Compound & Symmetry & Case & Method & Remark & Result \\
\hline
diamond (C) & - & F in an interstitial position (F_i), charge state -1 & r²SCAN + T-matrix & not checked against measurements; rough, as an atom is too loosely held to be harmonic & ν_res, lowest resonant scattering frequency of phonons, sharp or broad, from phase shifts 2.4 THz \\
Mo3Si & Pm-3n & substitutional Ge impurity at the Mo site (Ge_Mo) & optB86b-vdW on r²SCAN geometries & not checked against measurements & dissolution energy of Ge with elemental bulk Ge and Mo as reference states 1.98 eV \\
Cl/Si0.5Ge0.5(100)-(2×1) with two Cl per dimer, one on each atom & - & O atom (in OH; bonded to H, and to Si of the surface) of reacted H2O2 (split into 2 × OH (on Si)), adsorbed at an areal density of 0.82/nm² & r²SCAN on r²SCAN+rVV10 geometries & one random arrangement of the alloy; other products may be lower & Bader charge on O in the ground state -1.44 e; atoms-in-molecules (AIM) charge on O with the core vacancy present and its charge counted -1.02 e; adsorbate Bader electron gain in the core-hole state (overstates charge transfer) 0.25 \\
entrance-channel complex of the gas-phase InF3 + SiHCl3 → In(SiCl3)F2 + HF silylation & - & singlet state & ωB97X-D3(BJ) & - & In-F bond length (bond that breaks during the reaction) 1.95 Å; In-F MBO (bond broken on reaction) 0.76; H-Si bond length (bond that breaks during the reaction) 1.46 Å; H-Si MBO (bond broken on reaction) 0.95; In-Si bond distance (bond that forms during the reaction) 3.56 Å; Mayer bond order (MBO) of the In–Si bond created during the reaction 0.00 \\
amorphous Ti45N30O25 & - & melt-quenched, atoms at rest & PBEsol + Kubo-Greenwood & the same calculation in r2SCAN missed its lab check on glasses; the true value may be far higher, owing to localization; a learned potential made the glass & ρ(T → 0) 325 μΩ·cm \\
BN in the cubic F-43m structure with 6.25% of the B atoms replaced by Sn (5.3×10²¹ cm⁻³) & - & periodic neutral impurities, r2SCAN lattice of the undoped host, spin-orbit coupling neglected & LAK on r²SCAN geometries & not checked against measurements & Fermi-surface band velocity as a fraction of the undoped band's, corrected for folding by the dopant superlattice 0.83; fraction of spectral weight remaining in the unfolded band at the Fermi surface (FS) 71 %; Sn contribution to the band at the Fermi level 18 %; Fermi-surface band character from the original atom on the dopant site, before substitution 4.2 % \\
diamond cubic Si & - & Ni–Ga complex (Ni_i–Ga_Si), N↑ − N↓ equivalent to 1 μB at q = 0 and 0 μB at q = -1 & HISS & such barriers missed their lab check, and real ones can be far lower & classical e⁻ capture barrier (CCD curve crossing, q_initial = 0) 0.23 eV; Marcus barrier for conduction-band electron capture by the 0 charge state 0.22 eV; hole capture barrier from Marcus theory (initial charge state -1) 1.32 eV \\
unpassivated (110) face of rutile-structured SnO2 & - & ordered monolayer of the amine C10H6F17N (R-NH2 → RNH2*, R = 1H,1H,2H,2H-perfluorodecyl), 3.11 molecules/nm², 2 per cell & rev-vdW-DF2 & this kind of calculation missed its lab check; sensitive to the slab's thickness & coating thickness t (highest atom of the surface before coating to highest atom of the monolayer, H ignored) 11.3 Å \\
amorphous InGaZnO_x (In/Ga/Zn molar ratio 2/3/1) & - & O atom (neighbours Ga at 1.81 Å (which has 4 O), Ga at 1.86 Å (4 O), In at 2.12 Å (6 O); 2.06 Å from the defect) at an O vacancy (charge +2; the missing O was bonded to 1 In and 2 Ga; nearest metals Ga at 2.3 Å, Ga at 2.4 Å, In at 2.6 Å, Zn at 2.8 Å and Ga at 3.1 Å), spectrum broadened by 1 eV, photon energies calibrated using the experimental ZnO peak & LAK with a full core hole on r²SCAN geometries & not checked against measurements; a learned potential made the glass; includes a lasting rearrangement of the glass & cross section at the 1st of 2 maxima in the O K-edge NEXAFS spectrum 1.45 Mb; maximum cross-section σ_max of O K-edge absorption peak 2 of 2 0.61 Mb \\
BN & F-43m & substitutional Gd impurity at the B site (Gd_B) & r²SCAN with HSE06 band edges + a polaron self-interaction correction & not converged with the cell's size; such peaks were too low in GaN & luminescence peak if a centre of charge +1 captures an electron radiatively 4.48 eV \\
amorphous oxide of In and Zn in the atomic ratio 1:5 & - & O atom (bonded to 5 Zn; to 4 Zn without the defect; 3.32 Å from the defect) at interstitial H (charge -1; as H on metal; nearest metals Zn at 1.6 Å, Zn at 1.8 Å, Zn at 2.2 Å, Zn at 3.3 Å and Zn at 3.3 Å) & DFT (r2SCAN) & such values missed their lab check; a learned potential made the glass; usually not the lowest form at this charge; includes a lasting rearrangement of the glass & ¹⁷O NMR quadrupolar coupling parameter C_Q 2.82 MHz; EFG tensor asymmetry 0.73 \\
SiO2(101) (α-cristobalite, single SiOH: 4.9 nm⁻²) & - & O atom (in CH3AlClO3; bonded to 2 O) of the adsorbed product of the step O-AlMeCl* + O3 → O-AlCl(CH2-OOOH)* (earlier: AlMe2Cl monomer binds at O-H and loses Me as CH4), adsorbed at an areal density of 0.61/nm² & r²SCAN on r²SCAN+rVV10 geometries & the product may have lower forms & Bader charge on O in the ground state -0.03 e \\